Simulation summary

We ran r2SCAN+rVV10 on La4YSe7 (space group Cm) and found that its average volume per atom is 29.0 Å³/atom.
We ran DFT-r2SCAN on Mg<sub>6</sub>PdIn<sub>5</sub> (space group Cmmm, no. 65) and found that its average volume per atom is 21.3 Å³/atom.